| Formula | Method | Remark | Activation energy from the adsorbed reactant [eV] | Apparent activation energy relative to the gas-phase reactant [eV] |
|---|---|---|---|---|
| the reaction O2* → 2 O* on Al-terminated NiAl(100) | rev-vdW-DF2 | this method missed its lab check; the path may rise further; it probably has a faster way to split; only an estimate, as no saddle converged | 0.00 | -3.91 |